Within PBEsol, a neutral B interstitial (B$_\text{i}$) in Au5 Cu3 Sn8 in #164 (48-atom cell, from the pure elements) (remark: doubtful) is found to have an energy of formation of 2.9 eV. cubic BaZrO$_{3}$ in #221 was studied in GW (G0W0@HSE06), where its calculated widest gap in the density of states around E$_{F}$ equals 4.913 eV and its calculated gap between the highest occupied and lowest unoccupied levels equals 4.913 eV. As measured, it has a band gap of 5.3 eV (cubic perovskite). Zr substituting for Fe in hcp Fe in P63/mmc (1 in 36) was studied in r2SCAN, where its density of states N(E) averaged over approximately E$_{F}$ ± 0.4 eV equals 1.002 states/eV per atom, its spin polarization ratio near the Fermi energy equals -69.86 % and its highest spin moment of any atom equals 2.706 μB. Sr3Pd6Sn3AsP2 in Fmm2 was studied in r2SCAN, where its heat of formation equals -0.8 eV/atom. an Al1 Ga1 P1 Sb1(010) slab in #8 (10.2 Å film) was studied in mBEEF, where its E$_{vac}$ − E$_{CBM}$ equals 4.0 eV.